With MS2, we obtain for orthorhombic Ni2CoCu3P3 [Amm2] (-1.5% biaxial strain in the (010) plane, other dimensions held) (remark: doubtful: it includes the strain energy of another functional's geometry) a ΔE vs. the undeformed cell of -9.202 meV atom⁻¹.

Calculations on monoclinic GeSi9C4 [Cm] (+1.5% biaxial strain in the (100) plane, other dimensions held) with PET-MAD-S 1.6 (machine-learned potential) yield a ΔE vs. the undeformed cell of 6.241 meV atom⁻¹ and a mean in-plane stress (negative in compression) of 4.533 GPa.

With PET-OMat-S (machine-learned potential), we obtain for monoclinic NiPd2PtSi4 [Pm] (-1.5% biaxial strain in the (001) plane) a ΔE vs. the undeformed cell of 4.549 meV atom⁻¹ and a mean in-plane stress (negative in compression) of -3.382 GPa.

With MS2, we obtain for tetragonal Bi2O2Se (bismuth oxyselenide) [I4/mmm] (+4.5% uniaxial strain along [001]) a ΔE vs. the undeformed cell of 11.46 meV atom⁻¹ and a uniaxial stress σ (positive in tension) of 4.549 GPa.

Calculations on cubic Ta6GeSi [Pm-3] (-0.5% biaxial strain in the (110) plane) with SevenNet-0 (machine-learned potential) yield a ΔE vs. the undeformed cell of 0.664 meV atom⁻¹ and a mean in-plane stress (negative in compression) of -1.248 GPa.

With DFT-PBEsol, we obtain for orthorhombic CuCoSi2 [Pmc2_1] (+2.25% biaxial strain in the (001) plane, other dimensions held) (remark: doubtful) a ΔE vs. the undeformed cell of 12.86 meV atom⁻¹.

With WC, we obtain for trigonal Na6S5O [P3] (-1% uniaxial strain along [1-100]) a ΔE vs. the undeformed cell of 0.248 meV atom⁻¹ and a uniaxial stress σ (positive in tension) of -0.372 GPa.

Calculations on orthorhombic CdMg3F8 [Cmmm] (+4.5% uniaxial strain along [100], other dimensions held) with DFT-PBEsol yield a ΔE vs. the undeformed cell of 12.44 meV atom⁻¹ and a uniaxial stress σ (positive in tension) of 7.036 GPa.

With PET-MAD-S 1.6 (machine-learned potential), we obtain for RuCS [Pmn21] (-3.6% biaxial strain in the (100) plane, other dimensions held) a ΔE vs. the undeformed cell of 65.24 meV atom⁻¹ and a mean in-plane stress (negative in compression) of -27.55 GPa.

Calculations on tetragonal LaLiSb2 [P4/nmm] (-2.25% biaxial strain in the (001) plane) with PET-MAD-S 1.6 (machine-learned potential) yield a ΔE vs. the undeformed cell of 9.106 meV atom⁻¹ and a mean in-plane stress (negative in compression) of -2.437 GPa.

Calculations on orthorhombic Nb4TaN5 [Amm2] (-1.6% biaxial strain in the (001) plane) with PET-MAD-S 1.6 (machine-learned potential) yield a ΔE vs. the undeformed cell of 11.22 meV atom⁻¹ and a mean in-plane stress (negative in compression) of -10.46 GPa.

With DFT-PBEsol, we obtain for monoclinic AlGaSc2O6 [Cm] (-3% uniaxial strain along [010]) a ΔE vs. the undeformed cell of 9.228 meV atom⁻¹ and a uniaxial stress σ (positive in tension) of -9.246 GPa.

Calculations on rhombohedral Cs6OCl4 [R-3c] (-2% biaxial strain in the (0001) plane) with DFT-PBE yield a ΔE vs. the undeformed cell of 2.293 meV atom⁻¹ and a mean in-plane stress (negative in compression) of -0.457 GPa.

Calculations on tetragonal SnGa2Ti2Ge [P4mm] (-3.6% biaxial strain in the (001) plane, other dimensions held) with MACE-MPA-0 (machine-learned potential) yield a ΔE vs. the undeformed cell of 29.14 meV atom⁻¹ and a mean in-plane stress (negative in compression) of -7.992 GPa.

Calculations on tetragonal lithium indate (+3.6% biaxial strain in the (001) plane, other dimensions held) with DFT (LDA) yield a ΔE vs. the undeformed cell of 26.56 meV atom⁻¹ and a mean in-plane stress (negative in compression) of 9.964 GPa.

Calculations on β-disilver telluride [P2_1/c] (-0.8% biaxial strain in the (010) plane) with PET-OMat-S (machine-learned potential) yield a ΔE vs. the undeformed cell of 0.825 meV atom⁻¹ and a mean in-plane stress (negative in compression) of -0.729 GPa.